{"compound": "SrZnO2", "space_group": "Pna21", "method": "vdW-DF-cx", "remark": "doubtful: it includes the strain energy of another functional's geometry", "E_f [eV per atom]": -2.25}